Computed values

Within DFT (r2SCAN), cubic K₂O₆UZr [Fm3̄m, #225] is found to have a high-frequency dielectric constant ε_∞ of 4.60, a minimum optical vibrational frequency of 79 1/cm, a frequency of the highest optical mode at the Γ point (LO–TO splitting included) of 838 1/cm, a maximum refractive index n over all polarization directions of 2.14 and a maximum principal value of the zirconium Born effective charge tensor of 7.26 e.
Within DFT (r2SCAN), In2GaAlP4 [I-4] is found to have a high-frequency dielectric constant ε_∞ of 8.95, a wavenumber of the lowest optical phonon at the Γ point of 84 1/cm and a frequency of the highest optical mode at the Γ point (LO–TO splitting included) of 451 1/cm.
rhombohedral RbScSe₂ [R3̄m, #166] was studied in DFT (r2SCAN), where its high-frequency dielectric constant ε_∞ equals 5.73, its minimum optical vibrational frequency equals 77 1/cm, its frequency of the highest optical mode at the Γ point (LO–TO splitting included) equals 291 1/cm, its maximum refractive index n over all polarization directions equals 2.52 and its maximum principal value of the scandium Born effective charge tensor equals 4.43 e.
CsPd2Se3 [R-3m] was studied in DFT (r2SCAN), where its high-frequency dielectric constant ε_∞ equals 10.02.
rhombohedral F₃O₄PSn₃ [R3, #146] was studied in DFT (r2SCAN), where its high-frequency dielectric constant ε_∞ equals 3.37, its wavenumber of the lowest optical phonon at the Γ point equals 61 1/cm, its frequency of the highest optical mode at the Γ point (LO–TO splitting included) equals 1086 1/cm and its mean infrared-active phonon frequency equals 83 1/cm.
Within DFT (r2SCAN), RhPS [P213] is found to have a high-frequency dielectric constant ε_∞ of 15.66, a wavenumber of the lowest optical phonon at the Γ point of 168 1/cm, a frequency of the highest optical mode at the Γ point (LO–TO splitting included) of 473 1/cm and a Pekar factor 1/ε_∞ − 1/ε_0 of 0.0093.
monoclinic S₄ScTa [P2, #3] was studied in DFT (r2SCAN), where its high-frequency dielectric constant ε_∞ equals 8.82.
Within DFT (r2SCAN), rhombohedral BaF₆Hf [R3̄, #148] is found to have a high-frequency dielectric constant ε_∞ of 2.38, a wavenumber of the lowest optical phonon at the Γ point of 93 1/cm and a frequency of the highest optical mode at the Γ point (LO–TO splitting included) of 595 1/cm.
Within DFT (r2SCAN), hexagonal CsSeTl [P6₃mc, #186] is found to have a high-frequency dielectric constant ε_∞ of 5.44, a wavenumber of the lowest optical phonon at the Γ point of 25 1/cm, a frequency of the highest optical mode at the Γ point (LO–TO splitting included) of 141 1/cm and a mean infrared-active phonon frequency of 98 1/cm.
orthorhombic CsCuO₂ [Cmcm, #63] was studied in hybrid DFT (HSE06), where its high-frequency dielectric constant ε_∞ equals 3.42, its wavenumber of the lowest optical phonon at the Γ point equals 51 1/cm and its frequency of the highest optical mode at the Γ point (LO–TO splitting included) equals 726 1/cm.
BaCa2PN [Cc] was studied in DFT (r2SCAN), where its high-frequency dielectric constant ε_∞ equals 6.88, its wavenumber of the lowest optical phonon at the Γ point equals 54 1/cm, its frequency of the highest optical mode at the Γ point (LO–TO splitting included) equals 447 1/cm and its mean infrared-active phonon frequency equals 145 1/cm.
Within DFT (r2SCAN), cubic perovskite CsF₃Mg is found to have a high-frequency dielectric constant ε_∞ of 2.37, a wavenumber of the lowest optical phonon at the Γ point of 158 1/cm and a frequency of the highest optical mode at the Γ point (LO–TO splitting included) of 436 1/cm.